Calculated properties

With DFT (r2SCAN), we obtain for Co_In in GaInZnO4 (R3m) (ordered configuration, +1 charge state, spin moment 1 μ_B) a Co–O distance to the 3 nearest O neighbors of 1.94 angstrom, a longitudinal force constant Φ_L(Co–O) for the 3 O atoms nearest to Co of 3.8 eV/Å², a 4th to 6th shortest Co–O interatomic distance of 1.96 angstrom and a Co–O stretching force constant for the 4th to 6th nearest O atoms of 3.6 eV/Å².